DFT results

Formula & Symmetry & Theory & N(E) within ~0.4 eV of EF [states/eV per atom] \\
\hline
Ba2TiNbO6 & No. 123 & DFT (r2SCAN) & 0.225 \\